α-quartz SiO2 in P3221, P on Si's site next to S on O's site, charge -1, C1 symmetry by PBEsol at r²SCAN's lattice (remark: further local modes may be missing) → average P–O bond length over 3 bonds to the defect P 1.675 Å